1. Ge₂TeSe (Pmc2₁), freestanding sheet, 4 layers: vdW-DF-cx (remark: doubtful: the gap is so narrow that the bands may be inverted) average electron effective mass 0.16 m_0
2. Ga5AlAs6 (R3), neutral As-on-Ga antisite (site 3 of 3), 48-atom cell, from the pure elements: MACE-MPA-0 (machine-learned potential) formation energy E_f 1.49 eV
3. YSc₄N₅ (Immm), Pb_Sc (site 2 of 2), 1 in 12: DFT-PBE a 3.270 angstrom, b 4.645 angstrom, cell parameter along the c axis 16.42 angstrom, average distance from the impurity site to the 6 nearest atoms 2.484 angstrom, relative change in volume per atom 2.597 %
4. tetragonal germanium(IV) oxide (0 0 1) surface, 5.8 Å film: PBE+rVV10L (remark: doubtful: it includes the strain energy of another functional's geometry) surface energy per unit area 1.23 J m⁻²
5. In₂AlAs₃ (1 0 0) surface (I4̄m2), 8.5 Å film: DFT (r2SCAN) EA 3.93 eV
6. AgTeSe₂ (I4/mmm): DFT (r2SCAN) (remark: doubtful: the cell and its end members may not have kept one structure) energy relative to the composition-weighted average of AgTe₃ and AgSe₃ in their Im3̄m forms -29.44 meV per atom
7. TaNbS₄ (Cm): PBE+D3(BJ) a 12.00 angstrom, b 3.298 angstrom, cell parameter along the c axis 5.726 angstrom, density 5.971 g/cm³, average nearest-neighbor distance 2.459 angstrom, lattice angle β of the conventional cell 99.30 degrees
8. MnCdPI (P3m1), (11-20) surface, 3.9 Å film: DFT-PBE calculated band gap 0.44 eV
9. MgInAlO4 (Imma), neutral O vacancy (next to 2 Al, 1 In and 1 Mg), 28-atom cell: DFT-PBEsol calculated maximum gap around the Fermi energy 2.009 eV, calculated ε(lowest unoccupied) − ε(highest occupied) 2.009 eV
10. RuCoGeSi (P21), (001) surface, 4.7 Å film: DFT (LDA) (remark: doubtful: it includes the strain energy of another functional's geometry) surface energy per unit area 2.25 J m⁻²
11. L12 TiPd₃ (1 1 1) surface (Pm3̄m), 4.5 Å film: DFT-PBE work function 4.95 eV
12. δ′-dititanium nitride (1 1 0) surface (I4₁/amd), 7.3 Å film: vdW-DF-cx (remark: doubtful: it includes the strain energy of another functional's geometry) surface energy per unit area 3.10 J m⁻²
13. Hf₂Ge, (101)-oriented film, about 8 Å thick: DFT-PBE density of electronic states g(E) within roughly 0.2 eV on either side of the Fermi level 0.714 states/eV per atom
14. B1 yttrium(III) nitride: HSE06@PBE calculated band gap 1.26 eV [measured: band gap = 1.5 eV]
15. zirconium(III) nitride (101̄0) surface (P6₃/mmc), 5.5 Å film: DFT-PBE work function 3.40 eV [measured: ZrN (Fm-3m): work function = 3.9 eV]
16. 6H-cadmium diiodide (P3m1), freestanding sheet, 3 layers: r²SCAN+D4 VBM depth below vacuum 6.57 eV